DFT results

With r²SCAN, we obtain for Sr2Mg2SiGe (Pmc21) (on the lattice of Ba2Mg2SiGe) a threshold energy for strong absorption (10 per micrometer) of 1.368 eV, a R(589 nm) of 54.32 %, an optical constant n at 589 nm of 4.829, an imaginary refractive index (589 nm) of 2.883, an optical constant n at 193 nm of 0.700 and an imaginary refractive index (193 nm) of 1.646.
With r2SCAN+D3(BJ), we obtain for BaLa$_2$Nb$_2$O$_9$ (I4/mmm, tetragonal) a threshold energy for strong absorption (10 per micrometer) of 3.518 eV, a R(589 nm) of 16.66 %, an optical constant n at 589 nm of 2.380, an imaginary refractive index (589 nm) of 0.001, an optical constant n at 193 nm of 1.844 and an imaginary refractive index (193 nm) of 0.949.
With MS2, we obtain for Sr$_2$OTe (P4/nmm, tetragonal) a threshold energy for strong absorption (10 per micrometer) of 3.372 eV, a R(589 nm) of 17.27 %, an optical constant n at 589 nm of 2.422, an imaginary refractive index (589 nm) of 0.000, an optical constant n at 193 nm of 1.853 and an imaginary refractive index (193 nm) of 1.699.
With HSE, we obtain for SrB2PtO6 (R-3) a threshold energy for strong absorption (10 per micrometer) of 4.329 eV, a R(589 nm) of 11.41 %, an optical constant n at 589 nm of 2.020, an imaginary refractive index (589 nm) of 0.000, an optical constant n at 193 nm of 1.861 and an imaginary refractive index (193 nm) of 1.083.
Calculations on scheelite-type lutetium vanadate (+2% axial strain in the [110] direction) with HSE yield a threshold energy for strong absorption (10 per micrometer) of 4.576 eV, a R(589 nm) of 15.18 %, an optical constant n at 589 nm of 2.276, an imaginary refractive index (589 nm) of 0.000, an optical constant n at 193 nm of 2.263 and an imaginary refractive index (193 nm) of 1.069.
With r²SCAN, we obtain for Rb$_2$Ag$_2$ZrSe$_4$ (C222, orthorhombic) (under 2 GPa pressure) a threshold energy for strong absorption (10 per micrometer) of 2.857 eV, a R(589 nm) of 20.88 %, an optical constant n at 589 nm of 2.683, an imaginary refractive index (589 nm) of 0.000, an optical constant n at 193 nm of 1.860 and an imaginary refractive index (193 nm) of 1.106.
Calculations on Ti$_4$Co$_3$IrAs$_4$ (P$\bar{4}$3m, cubic) with HSE yield a threshold energy for strong absorption (10 per micrometer) of 2.717 eV, a R(589 nm) of 39.39 %, an optical constant n at 589 nm of 4.370, an optical constant n at 193 nm of 1.713 and an imaginary refractive index (193 nm) of 2.128.
With rev-vdW-DF2, we obtain for Al$_2$SeSCl$_2$ (Pm, monoclinic) (-2.4% axial strain in the [010] direction) a threshold energy for strong absorption (10 per micrometer) of 4.278 eV, a R(589 nm) of 14.58 %, an optical constant n at 589 nm of 2.235, an imaginary refractive index (589 nm) of 0.000, an optical constant n at 193 nm of 2.002 and an imaginary refractive index (193 nm) of 1.570.
With r²SCAN, we obtain for CaPO3 (R-3) a threshold energy for strong absorption (10 per micrometer) of 2.875 eV, a R(589 nm) of 18.89 %, an optical constant n at 589 nm of 2.537, an imaginary refractive index (589 nm) of 0.000, an optical constant n at 193 nm of 2.107 and an imaginary refractive index (193 nm) of 0.558.
Calculations on La$_2$PbI$_2$ (R$\bar{3}$m, rhombohedral) ((001) in-plane biaxial strain of +0.5%) with HSE06+D3 yield a threshold energy for strong absorption (10 per micrometer) of 1.109 eV, a R(589 nm) of 24.16 %, an optical constant n at 589 nm of 2.416, an imaginary refractive index (589 nm) of 1.036, an optical constant n at 193 nm of 1.700 and an imaginary refractive index (193 nm) of 1.901.
Calculations on Ga$_4$Al$_2$N$_5$P (Cm, monoclinic) with mTASK yield a threshold energy for strong absorption (10 per micrometer) of 4.257 eV, a R(589 nm) of 16.18 %, an optical constant n at 589 nm of 2.345, an imaginary refractive index (589 nm) of 0.003, an optical constant n at 193 nm of 2.821 and an imaginary refractive index (193 nm) of 0.990.
With HSE, we obtain for CsNaPo (P4/nmm, tetragonal) a threshold energy for strong absorption (10 per micrometer) of 3.230 eV, a R(589 nm) of 16.98 %, an optical constant n at 589 nm of 2.401, an imaginary refractive index (589 nm) of 0.010, an optical constant n at 193 nm of 1.145 and an imaginary refractive index (193 nm) of 1.384.
With GGA-PBEsol, we obtain for chalcopyrite AgAlSe2 (I-42d) (+0.5% uniaxial strain along [001]) a threshold energy for strong absorption (10 per micrometer) of 2.658 eV, a R(589 nm) of 26.23 %, an optical constant n at 589 nm of 3.082, an imaginary refractive index (589 nm) of 0.220, an optical constant n at 193 nm of 2.019 and an imaginary refractive index (193 nm) of 2.072. When unstrained AgAlSe2 (chalcopyrite, I-42d) is measured, the refractive index is 2.47.
Calculations on HfSn$_2$PtS$_8$ (P3m1, trigonal) ((0001) in-plane biaxial strain of +3.6%) with evGW0@PBEsol yield a threshold energy for strong absorption (10 per micrometer) of 2.406 eV, a R(589 nm) of 31.48 %, an optical constant n at 589 nm of 3.504, an imaginary refractive index (589 nm) of 0.411, an optical constant n at 193 nm of 2.459 and an imaginary refractive index (193 nm) of 1.845.
With mTASK, we obtain for CO2 (R-3m) (at 1.5 GPa) a threshold energy for strong absorption (10 per micrometer) of 10.16 eV, a R(589 nm) of 3.386 %, an optical constant n at 589 nm of 1.451, an imaginary refractive index (589 nm) of 0.000, an optical constant n at 193 nm of 1.561 and an imaginary refractive index (193 nm) of 0.000. In the lab, CO2 (solid, Pa-3) at ambient pressure shows a refractive index of 1.41 (at 589 nm).
With HSEsol, we obtain for Pb3ZnSe4 (P-43m) a threshold energy for strong absorption (10 per micrometer) of 2.054 eV, a R(589 nm) of 33.02 %, an optical constant n at 589 nm of 3.597, an imaginary refractive index (589 nm) of 0.593, an optical constant n at 193 nm of 1.107 and an imaginary refractive index (193 nm) of 1.749.